Calculated properties

compound & space group & case & method & ionization energy [eV] \\
\hline
Mg4Te3Se & Pmn21 & (010) surface & r²SCAN+rVV10 & 5.96 \\